1. gallium antimonide (F-43m), cadmium on a gallium site at an antiphase domain boundary lying on (110), -1 charge state, referenced to the corresponding site in the bulk: r2SCAN (VASP) (remark: not checked against measurements) site energy ΔE with a coordination shell of 1 Ga and 3 Sb, 1.0 Å from the central plane of the planar defect 0.266 eV, E_seg (3.3 Å from the fault midplane, coordinated by 4 Sb) -0.027 eV, E_seg (5.4 Å from the fault midplane, coordinated by 4 Sb) 0.012 eV
2. silicon (100) (clean p(2×2) asymmetric-dimer starting surface, HF uptake 5.1 nm⁻²), recoil ejection of H from the surface, outermost H atom with 1 H-Si bond to the surface, 3.707 eV recoil along the outward surface normal, 1.18 nm² cell, 0 K, single trajectory: r2SCAN molecular dynamics kinetic energy of H along the surface normal at t = 2.14 fs 2.57 eV, kinetic energy of H along the surface normal at t = 4.98 fs 1.12 eV, kinetic energy of H along the surface normal at t = 9.32 fs 0.48 eV, kinetic energy of H along the surface normal at t = 15.59 fs 0.23 eV
3. amorphous 1:3:2 indium-gallium-zinc oxide, Zn atom (bonded to 4 O; 2.81 Å from the defect) at interstitial H (charge -1; as a hydroxyl; nearest metals Ga at 2.3 Å, Zn at 2.5 Å, Ga at 2.8 Å, Zn at 2.8 Å and Ga at 2.9 Å): r2SCAN meta-GGA (remark: such values missed their lab check; a learned potential made the glass; metals trap two of the electrons, and in HSE06 such forms are almost never as stable as charge +1; the sign means little, as η is near 1) ⁶⁷Zn quadrupolar coupling constant C_Q -26.1 MHz, electric field gradient asymmetry parameter 0.95
4. Ga-Zn-O in the amorphous phase (Ga:Zn at. ratio 5:1), O atom (bonded to 3 Ga; 2.48 Å from the defect) at interstitial H (charge -1; as H on metal; nearest metals Ga at 1.7 Å, Ga at 2.0 Å, Ga at 2.5 Å, Zn at 2.9 Å and Ga at 3.1 Å): LAK on r2SCAN geometries (remark: such values missed their lab check; a learned potential made the glass; usually not the lowest form at this charge) oxygen-17 quadrupolar coupling C_Q 5.61 MHz
5. zinc–oxygen bond breaking in Zn(OH)(H2O)2–OZn(OH)(H2O)2 on reaction with H3PO4 in water (cluster model of an oxide of indium, gallium, zinc or tin, for example IGZO or ITO), extra explicit waters: 3, etchant: 1 M, path: new group binds to the metal first: PBE0-D3(BJ)/SMD//B3LYP-D4 (remark: this method missed its lab check; includes the metal's uptake of water; the metal may hold too few waters; forms with a further bridge, which can be much lower, were left out) Gibbs free energy of the reactant complex relative to the separated reactants at 25 °C -67.9 kJ mol⁻¹, ΔG(INT) relative to isolated reactants (bond unbroken, new metal-bound group other than H₂O, T = 25 °C) -82.2 kJ mol⁻¹, Gibbs free energy of TS2 (Zn–O bond cleavage) relative to the separated reactants at 25 °C -60.5 kJ mol⁻¹, ΔG of the product complex vs. separated reactants (25 °C) -80.4 kJ mol⁻¹
6. gas-phase reaction TaF5 + H2O → TaF4(OH) + HF: ωB97M(2)//PBE0-D3(BJ) (remark: not checked against measurements) ΔH_298K for the reaction 23.7 kJ mol⁻¹
7. isolated system of one neutral neon atom and one neutral hafnium atom, μ < 0 if Hf is δ−, lowest-energy electronic solution found: scalar-relativistic r2SCAN electric dipole moment μ(r = 0.6 Å) 0.92 D, electric dipole moment μ(r = 0.7 Å) -3.33 D, electric dipole moment μ(r = 0.8 Å) -2.81 D, electric dipole moment μ(r = 0.9 Å) -2.82 D, electric dipole moment μ(r = 1 Å) -2.62 D, electric dipole moment μ(r = 1.1 Å) -2.23 D
8. gaseous Re(NH2), name: amidorhenium: PBE0-D3(BJ)//ωB97X-D3(BJ) (remark: not checked against measurements) vertical ionization energy 7.02 eV, adiabatic ionisation potential (AIP) 6.97 eV, vertical electron affinity 0.56 eV
9. Ru(EtCp)2 adsorbed on bare Si0.5Ge0.5(100), with buckled dimers (p(2×2)), coverage 0.82 per nm², intact: HSE06-D3//r2SCAN+rVV10 (remark: the same calculation in r2SCAN+rVV10 missed its lab check; partly dissociated, with a bond stretched by over 18%; one random arrangement of the alloy) adsorption energy E_ads (negative = exothermic) -1.35 eV
10. AlMe3 adsorbed on hydroxylated tetragonal SrTiO3(001), SrO-ended, with 3.3 OH that bridge two Sr and 3.3 lattice OH per nm², coverage 0.83 per nm², intact: r2SCAN+rVV10 (remark: the real surface's reconstruction is left out; the surface is metastable, as it has a lower form; a bond of the surface opens) net atoms-in-molecules (Bader) charge on the adsorbate 0.00 e, adsorption-induced change in vacuum level, ΔE_vac 0.70 eV
11. reaction Al(MeCp)(CH3)2* → Al(MeCp)(CH3)* + CH3* on Al/Sc-terminated Al3Sc(111): RPBE//rev-vdW-DF2 reaction barrier measured from the adsorbed reactant 0.49 eV, Ea,app (from the gas-phase reactant) 0.47 eV
12. In-Zn-O in the amorphous phase (In:Zn at. ratio 1:1), H atom (of a hydroxyl; nearest O at 1.007 and 1.60 Å; its O has In at 2.20 Å (which has 4 O), In at 2.24 Å (6 O), In at 2.27 Å (5 O)) at interstitial H (charge -1; as a hydroxyl; nearest metals Zn at 2.3 Å, In at 2.5 Å, In at 2.6 Å, In at 2.8 Å and In at 2.8 Å): HSE06 on r2SCAN geometries (remark: such values missed their lab check, which had only other elements; a learned potential made the glass; metals trap two of the electrons, and in HSE06 such forms are almost never as stable as charge +1; includes a lasting rearrangement of the glass) NQCC C_Q for ²H 0.175 MHz, electric field gradient asymmetry parameter 0.07
13. Si2H6 surface species on a Mo3Si(110) slab with silicon termination: RPBE//rev-vdW-DF2 (remark: the same calculation in rev-vdW-DF2 missed its lab check on binding energies; an adsorbate has partly split) harmonic ΔG_ads at 200 °C, 10 Pa 0.51 eV, harmonic ΔG_ads at 300 °C, 10 Pa 0.79 eV, harmonic ΔG_ads at 400 °C, 10 Pa 1.06 eV
14. α-cristobalite SiO2(101) with 4.9 NH2 per nm², reaction N-H* + SiMe3(NMe2) → N-SiMe3* + HNMe2 (first ligand exchange), 1.63 nm² cell: ωB97M-V//r2SCAN+rVV10 (remark: r2SCAN+rVV10 missed its lab check on barriers; the surface is metastable, as it has a lower form) activation barrier from the adsorbed state 1.35 eV, apparent barrier referenced to separated reactants 0.69 eV, reverse barrier from the adsorbed products 1.58 eV, maximum uphill energy along the full pathway through desorption, from any state to any later one 1.35 eV
15. amorphous Al2O3 with 7.2 OH/nm², reaction O-H* + Si2H6 → O-SiH2(SiH3)* + H2, 1.11 nm² periodic slab, gas held at 10 Pa: transition-state theory on r2SCAN+rVV10 (remark: this method missed its lab check on sticking probabilities; includes a surface proton's move; one patch of a glass that a learned potential made; the slab has a lower form; with estimated vibrations) log10 of the attempt frequency for reaction from the adsorbed state in s⁻¹ at 250 °C 11.0, log10[k(250 °C)/s⁻¹] for the adsorbed precursor state reacting 2.2
16. amorphous HfO2 with 6.7 OH/nm², reaction [C6H5S]* + HfCp(NMe2)3 → NMe2* + [C6H5S]Hf(C5H5)(NMe2)2 (HfCp(NMe2)3 = (cyclopentadienyl)tris(dimethylamido)hafnium) at a full inhibitor layer of benzenethiol (bound by PhSH + OH* → C6H5S* + H2O; 4.2 per nm²), less one molecule per cell,, supercell area of 1.19 nm²: optB88-vdW//r2SCAN+rVV10 (remark: not checked against measurements; one patch of a glass that a learned potential made) energy change of reaction from isolated reactants to adsorbed products -0.87 eV, net reaction energy with reactants and products at infinite separation 0.00 eV